Calculated properties

With a mean-field microkinetic model on optB88-vdW//rev-vdW-DF2 (worse than guessing on published processes), we obtain for thermal ALD of Rh on the Rh(111) surface from alternating pulses of [RhCl(PF₃)₂]2 and N₂H₄ (doses: 10 Pa for 2 s then 100 Pa for 10 s, with 5 s purges) (remark: this model missed its lab check; self-limited growth, with solid Rh2P favoured) a net Rh growth per cycle at 300 °C of 3.6 atoms/nm².